* TmPtP [P$\bar{6}$m2, No. 187]: HSE06 density of states within about 0.2 eV of the Fermi level 1.238 states/eV per atom, spin polarisation near the Fermi level -79.26 %, largest spin moment on one atom 1.381 μB